Simulation summary

With OFR2, we obtain for monoclinic Ba3Au2Ge4 in C2/m, no. 12 a mean density of states in a window of roughly ±0.4 eV centred on EF of 0.496 states/eV per atom.
Calculations on hexagonal Pt2B in P63/mmc, no. 194 with rVV10 yield a mean density of states in a window of roughly ±0.4 eV centred on EF of 0.525 states/eV per atom.
With r²SCAN, we obtain for a substitutional P impurity at the As site in hexagonal Nb2BAs in P63/mmc, no. 194 (1 out of 8) a mean density of states in a window of roughly ±0.4 eV centred on EF of 0.281 states/eV per atom.
With DFT-LDA, we obtain for a substitutional Ge impurity at the Si site (next to 4 Mo, 1 Si and 4 Ti) in monoclinic Ti2Mo3Si4 in P21/c, no. 14 (1 out of 16) a mean density of states in a window of roughly ±0.4 eV centred on EF of 0.724 states/eV per atom.
With GGA-PBEsol, we obtain for K substituting for Hf in HfWSi in Pnma (1 in 8) a mean density of states in a window of roughly ±0.4 eV centred on EF of 0.328 states/eV per atom.
With r²SCAN, we obtain for the neutral Zr vacancy (4-fold site) in triclinic Zr3Ge in P1, no. 1 (32-atom simulation cell) a mean density of states in a window of roughly ±0.4 eV centred on EF of 0.950 states/eV per atom.
With SOGGA, we obtain for tetragonal MnAu7 in I4/mmm, no. 139 a mean density of states in a window of roughly ±0.4 eV centred on EF of 0.406 states/eV per atom and a largest atomic spin magnetic moment of 4.085 Bohr magnetons.
Calculations on a substitutional Se impurity at the P site in trigonal ordered InP0.5Sb0.5 in P3m1, no. 156 (1 out of 9) with r²SCAN yield a mean density of states in a window of roughly ±0.4 eV centred on EF of 0.143 states/eV per atom.